Simulation summary

Q: What does r²SCAN give for a neutral zirconium-site vacancy (V_Zr) in LaZrPt (P4/nmm) (zirconium-rich environment)?
A: The E_form is 2.5 eV.

Q: What does r²SCAN give for a neutral O vacancy in TiTaO4 (I41md) (O-rich)?
A: The E_form is 6.7 eV.

Q: What does r²SCAN give for a neutral O vacancy in Sr2CrMoO6 (I4/m) (O-rich)?
A: The E_form is 5.5 eV.

Task: estimate the r2SCAN+rVV10 result for a neutral Te vacancy in Y4TeSe3 (P63/mmc) (Te-rich).
Answer: E_form 4.3 eV

Q: What does r²SCAN give for a neutral Fe vacancy in Sc3Fe4Ge4 (Immm) (Fe-rich)?
A: The E_form is 0.7 eV.

Task: estimate the r²SCAN result for a neutral copper-site vacancy (V_Cu) in enargite-type Cu3PSe4 (copper-rich environment).
Answer: E_form 0.0 eV

Task: estimate the r2SCAN+rVV10 result for a neutral oxygen-site vacancy (V_O) in Sr5Cu2O8 (I4/mmm) (oxygen-rich environment).
Answer: E_form 2.8 eV

Task: estimate the r²SCAN result for a neutral silver-site vacancy (V_Ag) in MgAg5Zn4 (P4/mmm) (silver-rich environment).
Answer: E_form 0.3 eV

Task: estimate the r2SCAN+rVV10 result for a neutral selenium-site vacancy (V_Se) in GaGeSe3 (P-31m) (selenium-rich environment).
Answer: E_form 1.0 eV

Task: estimate the r²SCAN result for a neutral chromium-site vacancy (V_Cr) in Cr3Rh5 (Amm2) (chromium-rich environment).
Answer: E_form 2.1 eV

Q: What does r²SCAN give for a neutral oxygen-site vacancy (V_O) in quadruple perovskite SrCu3Ru4O12 (oxygen-rich environment)?
A: The E_form is 3.7 eV.

Q: What does r2SCAN+rVV10 give for a neutral aluminum-site vacancy (V_Al) in Al4B6O15 (R3) (aluminum-rich environment)?
A: The E_form is 13.6 eV.